Computed values

Crystal & Symmetry & Case & Functional & Remark & Result \\
\hline
gas-phase reaction ZrBr⁻ → Zr⁻ + Br & - & - & ωB97M-V//ωB97X-D3(BJ) & not checked against measurements; includes a large, rough spin-orbit shift; an atom's spin-orbit lowering may be too small & dissociation energy at 0 K 4.80 eV \\
tetragonal P42/nmc HfO2 with Ba substituting 3.12% of the cation sites and charge-compensating vacancies on 1.56% of the O sites & - & film constrained in plane to the (001) net of the polar phase, biaxially strained by -2%, own lowest-energy orientation, alloy modeled by one Hf31BaO63 SQS & r2SCAN+rVV10 & the tetragonal cell is distorted, and is tetragonal only on average & volume per cation 32.71 Å³; mean in-plane stress (tensile positive) -7.1 GPa \\
aqueous conversion of [Y(C6H5O7)(H2O)5] (dodecahedral, singlet, ligand bound by 1 alcohol OH and 2 carboxyl O, protonated at coordinated alcohol O) to [Y(C6H5O7)(H2O)4] (capped trigonal prismatic, singlet, ligand bound by 1 alcohol OH and 2 carboxyl O, protonated at coordinated alcohol O) & - & balanced by liquid water; ligand, in any protonation state: citrate & PBE0-D3(BJ)/SMD//B3LYP-D4 with no outer waters & not checked against measurements & standard-state Gibbs free energy change (25 °C) 8.3 kJ/mol \\
amorphous In2O3 & - & O atom (bonded to 4 In; to 3 In without the defect; 2.77 Å from the defect) at an O vacancy (charge +2; the missing O was bonded to 4 In; nearest metals In at 2.2 Å, In at 2.3 Å, In at 2.3 Å, In at 2.7 Å and In at 3.6 Å) & LAK on r2SCAN geometries & such values missed their lab check; a learned potential made the glass; includes a lasting rearrangement of the glass & C_Q(¹⁷O) -1.13 MHz \\
Ca/Mo co-substituted ZrO2 (monoclinic, P21/c) with cation fractions of 3.12% and 3.12%, respectively & - & fully relaxed, single Zr30CaMoO64 SQS & r2SCAN+rVV10 & not checked against measurements & calculated band gap (counting any defect levels) 2.1 eV \\
Si dangling bond back-bonded to three O atoms near the Si(001)/SiO2 interface, model 3 & - & 3.6 Å into the amorphous SiO2 from interface 2, total charge 0, reaction: Si• + NH3 → Si-NH2 + H & LC-ωPBE + transition-state theory with a kT/h prefactor & one path at one site in one model; the bonds that change differ from those named; the products have a lower arrangement; not checked against measurements & log10 of the reverse-reaction rate per second with zero-point vibrational energy correction, 125 °C 5.5; log10 of the reverse-reaction rate per second with zero-point vibrational energy correction, 400 °C 8.7 \\
amorphous InGaZnO_x (In/Ga/Zn molar ratio 1/4/1) & - & Zn atom (bonded to 5 O; 2.45 Å from the defect) at interstitial H (charge +1; as a hydroxyl; nearest metals Ga at 2.3 Å, Zn at 2.5 Å, Ga at 2.5 Å, Ga at 2.5 Å and Zn at 2.8 Å) & LAK on r2SCAN geometries & such values missed their lab check; a learned potential made the glass & ⁶⁷Zn C_Q 9.2 MHz \\
cubic Al & Fm-3m & substitutional Be & DFT (r2SCAN) & - & defect relaxation volume (216-site supercell) -6.8 Å³; separation between the defect atom and its nearest Al neighbour 2.77 angstrom \\
W(110)/m-HfO2(010)/W(110) (+5.6 O/nm²) & - & O atom (bonded to 3 Hf at 2.04 to 2.12 Å; 2.8 Å from the defect's centre; 4.5 Å into the monoclinic HfO2(010) from the electrode's outer plane) at Cl on O's site (2.1 Å into the monoclinic HfO2(010) from the electrode's outer plane) in a stack & r2SCAN ΔSCF & atoms' shifts narrowly missed their lab check; one small model of the interface; includes a wider rearrangement of the stack; atoms move off their sites; the oxide's binding energies are probably too high & oxygen 1s photoelectron binding energy Eb below the Fermi level, calibrated to one experimental reference line 530.98 eV \\
gaseous Zr(NMe2)3 & - & name: tris(dimethylamido)zirconium & ωB97M-V//ωB97X-D3(BJ) & - & change in cation energy upon geometry optimization from the neutral structure -0.18 eV \\
the reaction N2* → 2 N* on Mo(110) precovered with 10.7 F per nm² & - & 1.12 nm² cell & harmonic transition-state theory on RPBE//rev-vdW-DF2 & the layer has a lower arrangement that the search missed; the layer rearranges into a higher form than its reference, and a lower one may exist; any barrier to entering the layer is left out & log10 γ (reaction probability per gas-phase collision with the surface, no blocking by the layer, 300 °C) -8.5 \\
transformation of Ti(OH)3(OHf(OH)3) into Hf(OH)3(OOH) and Ti(OH)4 by reaction with H2O2 under aqueous conditions & - & un-ionized molecules at 1 M in pure water, without explicit solvation & LC-ωPBE-D3(BJ)/SMD//B3LYP-D4 & checked against only a few measurements & reaction Gibbs energy ΔrG at 25 °C 16.6 kJ/mol \\
amorphous In-Ga-Zn oxide (In:Ga:Zn = 1:3:2) & - & O atom (bonded to 2 Ga and 1 Zn; 2.70 Å from the defect) at an O vacancy holding one H (charge -1; as H on metal; the missing O was bonded to 3 Ga; nearest metals Ga at 1.6 Å, Ga at 1.8 Å, Ga at 2.1 Å, Ga at 3.4 Å and Ga at 3.6 Å) & HSE06 on r2SCAN geometries & such values missed their lab check; a learned potential made the glass; metals trap two of the electrons, and in HSE06 such forms are almost never as stable as charge +1 & C_Q(¹⁷O) 5.19 MHz \\
clean Cu(111) surface & - & bis(ethylcyclopentadienyl)ruthenium adsorbed on a full inhibitor layer of pivalic acid (bound by tBuCOOH → C5H9O2* + ½ H2; 3.4 per nm²), less one molecule per cell,, lateral cell area: 1.48 nm² & transition-state theory on optB88-vdW//r2SCAN+rVV10 & not checked against measurements; the inhibitors move aside, over an unknown barrier; with estimated vibrations & Arrhenius activation energy of molecular desorption at 250 °C 0.68 eV; log10 of the first-order rate constant for molecular desorption in s⁻¹ at 150 °C 10.1; log10 of the first-order rate constant for molecular desorption in s⁻¹ at 250 °C 11.7; log10 of the first-order rate constant for molecular desorption in s⁻¹ at 350 °C 12.7 \\
wurtzite GaN with 33.3% Er on the cation sublattice & - & fully relaxed, single Ga32Er16N48 SQS & DFT (PBEsol) & not checked against measurements & basal-plane static dielectric constant at fixed strain 11.56; static dielectric constant parallel to c at constant strain, ε∥^S 14.63 \\
a free-standing (010) film of 8 cation layers cut from polar orthorhombic (Pca21) Hf0.5Zr0.5O2 & - & polar axis c, Hf and Zr in alternate planes, with 2 H2O taken up on each face per 27 Å² cell & one-shot HSE06 on r2SCAN+rVV10 orbitals and geometries & not checked against measurements; sensitive to the arrangement of H; the k-mesh can miss a band edge & bulk-referenced electron affinity (average of the two surfaces) 1.94 eV \\